DFT results

m-zirconium dioxide, niobium–fluorine defect pair (Nb_Zr–F_O), charge 0, spin 1, on the O site with 3 Zr at a mean 2.09 Å, about C1 symmetry, nucleus: Nb with 6 O at 2.09 to 2.28 Å and 1 F at 2.22 Å, part of the defect and with the most spin | DD-PBE0 on HSE06 geometries (remark: transition-metal guests' couplings missed their lab check; the orbital term is left out, and may be large) | axial part (A∥ − A_iso)/2 of the niobium-93 hyperfine tensor -25.4 MHz